Computed values

reaction 15/16 Mo3Si(s) + SiH3Cl(g) → 9/16 Mo5Si3(s) + 1/4 SiCl4(g) + 3/2 H2(g) by rev-vdW-DF2 (remark: not checked against measurements) → electronic reaction energy ΔEr -0.74 eV, ΔG at 200 °C with each gas at 1 bar -1.08 eV, ΔG at 300 °C with each gas at 1 bar -1.14 eV, ΔG at 400 °C with each gas at 1 bar -1.20 eV
the Σ5 (310)[001] symmetric tilt grain boundary in bcc Mo, pulled along its normal at 0 K with the lateral lattice held, 26-site bicrystal 3.2 Å across at its narrowest with boundaries 13 Å apart, 450 eV cutoff, strain counted from the clean bicrystal's length, tension positive by PBEsol (remark: not fully relaxed) → normal stress at 15% strain 18.9 GPa
HfO2(-111) (monoclinic, hydroxylated, 2.3 terminal OH nm⁻² + 2.3 bridging OH nm⁻²), O atom (bonded to C) of intact adsorbed CO, surface coverage 0.76 nm⁻² by r²SCAN ΔSCF on r²SCAN+rVV10 geometries (remark: not checked against measurements) → O 1s binding-energy shift excluding final-state relaxation, relative to O bound to C in gaseous CO 0.54 eV
vapor-phase elimination of atomic O from Si(O)H(OH) to give SiH(OH) by ωB97M-V//ωB97X-D3(BJ) (remark: not checked against measurements) → BDE at 0 K 6.21 eV
quartz (SiO2) (space group P3_221), vacant silicon site neighboring a hydrogen interstitial, charge +1, spin 1, about C1 symmetry, nucleus: O with 1 O at 1.21 Å, part of the defect and with the most spin by r²SCAN on HSE06 geometries → ¹⁷O CQ -8.65 MHz, spin density integrated over the atom's Voronoi cell 1.016 electrons
non-crystalline In-Zn oxide of metal composition In:Zn = 5:1, In atom (bonded to 5 O; 3.65 Å from the defect) at an O vacancy holding one H (charge +1; as H on metal; the missing O was bonded to 4 In; nearest metals In at 2.0 Å, In at 2.2 Å, In at 2.8 Å, In at 3.0 Å and In at 3.6 Å) by r2SCAN (remark: such values missed their lab check, which had only other elements; a learned potential made the glass) → indium-115 quadrupolar coupling C_Q 201 MHz, asymmetry parameter η of the electric field gradient tensor 0.48
amorphous SiOCN with 11 at.% H (Si40O40N18C10H14 model), reaction Si-O + H2 → Si-H + H-O of one molecule with one Si-O bond, one 1.67 Å bond screened for a low transition-state energy, first shell of attacked Si: 3 O and 1 C, of leaving O: 2 Si at 158° from the bond, results at the TS geometry by r²SCAN+rVV10 (remark: the glass is a bond-switching model; other bonds change too; the highest of 2 saddles) → net charge on the attacked Si by Bader partitioning 3.05 e, Bader charge on the leaving O atom -1.52 e, net Bader charge on the reacting molecule's attacking H -0.69 e, net atomic charge of the transferred H from Bader analysis 0.66 e
amorphous Ga-Zn oxide (Ga:Zn = 1:5), Zn atom (bonded to 4 O and 1 H; to 4 O without the defect; 2.16 Å from the defect) at interstitial H (charge -1; as H on metal; nearest metals Zn at 1.7 Å, Zn at 2.0 Å, Zn at 2.2 Å, Zn at 3.0 Å and Ga at 3.2 Å) by LAK on r²SCAN geometries (remark: such values missed their lab check; a learned potential made the glass; usually not the lowest form at this charge) → C_Q(⁶⁷Zn) 17.6 MHz
stack of nitrided GeO2 on Ge(001), interface #1 by TASK (remark: one small model of the interface; the same calculation in HSE06 missed its lab check) → valence band offset of germanium with amorphous GeO2, as VBM of germanium minus VBM of the amorphous GeO2 3.10 eV, conduction band step going from Ge up to amorphous GeO2 1.41 eV
Si DB (SiO2≡Si•) near the SiO2/strained Si0.75Ge0.25(110) interface (Si0.75Ge0.25 lattice-matched to Si), 1.4 Å into the amorphous SiO2 from interface 1, total charge -1, reaction: Si-H + H in a bond of the channel → bare Si + H2 by HISS (remark: one path at one site in one model; the bonds that change differ from those named; the same calculation in HSE06 missed its lab check) → energy of the initial state relative to the neutral dangling bond alone, H2 in the gas and an electron at the conduction edge of Si0.75Ge0.25 -0.73 eV, energy of the transition state relative to the neutral dangling bond alone, H2 in the gas and an electron at the conduction edge of Si0.75Ge0.25 1.69 eV
perovskite LaPdO3, r2SCAN-relaxed structure, c < a < b by LAK + Boltzmann transport with a constant mean free path (remark: the same calculation in r2SCAN missed its lab check; the mean Hall coefficient's sign depends on the scattering that is assumed; so anisotropic that a polycrystal's value can lie far from the mean) → ordinary RH (B ∥ a, B → 0, 295 K) -2.04 ×10⁻¹⁰ m³/C, ordinary RH (B ∥ b, B → 0, 295 K) 2.11 ×10⁻¹⁰ m³/C, low-field ordinary Hall coeff. (295 K, B ∥ c, n-type negative) -1.69 ×10⁻¹⁰ m³/C, direction-averaged initial slope dρ_H/dB of the ordinary Hall resistivity at 295 K (negative if electron-like) -0.541 ×10⁻¹⁰ m³/C
InGaZnO4 (amorphous), O atom (neighbours Ga at 1.81 Å (which has 4 O), In at 2.06 Å (4 O), In at 2.15 Å (6 O); 3.75 Å from the defect) at interstitial H (charge -1; as H on metal; nearest metals In at 1.9 Å, In at 2.2 Å, Ga at 2.6 Å, Ga at 2.6 Å and Zn at 2.8 Å) by HSE06 ΔSCF on r²SCAN geometries (remark: not checked against measurements; a learned potential made the glass; usually not the lowest form at this charge; without the cell's charged background, about 0.2 eV higher per unit of positive charge) → O 1s core-level shift (CLS) from the mean O binding energy in the pristine film -0.25 eV
α-AlF3, titanium interstitial by r2SCAN (remark: the guest may have taken a host atom's site; may be far off, from a poor partition) → Bader charge on Ti for defect charge state q = +4 2.57 e
the gas-phase dissociative electron attachment e⁻ + AlOCl2 → AlCl2⁻ + O by CCSD(T)//ωB97X-D3(BJ) (remark: not checked against measurements) → minimum energy thermochemically required for the reaction at 0 K 2.21 eV
GaAs (space group F-43m), ordered alloy with sulfur at a site fraction x = 1/8 on the arsenic sublattice, cell formula Ga8As7S, SG F-43m, charge 0, tensile axis [111], other σij = 0 by r2SCAN → smallest gallium–sulfur separation at maximum stress between atoms that were neighbours at zero strain 2.44 Å, d_max(Ga–S) at peak stress over pairs that are neighbors at zero strain 3.08 Å, smallest gallium–arsenic separation at maximum stress between atoms that were neighbours at zero strain 2.43 Å, d_max(Ga–As) at peak stress over pairs that are neighbors at zero strain 2.69 Å
bare Si(100) in the p(2×2) buckled-dimer reconstruction, C atom (in CO; bonded to O, and to Si of the surface) of reacted Mo(CO)6 (split into C5MoO5 (on Si) and CO (on Si)), surface coverage 0.85 nm⁻² by PBEsol ΔSCF on r²SCAN+rVV10 geometries (remark: not checked against measurements; other products may be lower; less sure, as electrons probably drifted into a level that the hole pulls down) → core-level C 1s binding-energy shift (relative to C bonded to O and Mo in gaseous hexacarbonylmolybdenum) -1.89 eV